Computed values

HSE06 ΔSCF on r2SCAN+rVV10 geometries run on surface of dried amorphous SiO2, with exposed Si atoms under strain and 1.4 free OH per square nanometre, surface O atom (bonded to H and Si; donating an H bond to O; 0.8 Å below the adsorbate-free surface's top heavy atom) beside reacted HCOOH (split into CHO2 (on Si) and H (on O)), coverage 0.69 per nm² (remark: its lab check passed, but had no case like this; one small patch, and a learned potential made the glass; the surface is metastable, as it has a lower form; other products may be lower) finished: O 1s XPS binding energy referred to the vacuum level of the surface before adsorption and calibrated to a single measured peak = 538.05 eV, ΔBE(O 1s) vs. the substrate peak = -0.11 eV